DFT results

formula & symmetry & method & calculated VBM–CBM gap [eV] \\
\hline
HfNbO3N & No. 2 & HSE06 & 3.23 \\
Zn9In14Te6Se24 & No. 5 & HSE06 & 1.39 \\